Simulation summary

r2SCAN+rVV10 gives a surface N atom (bonded to 3 Al, and to W of the adsorbate; 0.1 Å above the adsorbate-free surface's top heavy atom) beside intact adsorbed WF6 on clean AlN(10-10) surface (1.08 nm⁻² coverage) (remark: partly dissociated, with a bond stretched by over 18%; at best metastable, as a reacted form is lower) a minimum N–Al bond length of 2.00 Å, a longest N–Al bond length of 2.07 Å and a bond length between surface N and adsorbate W of 1.86 Å.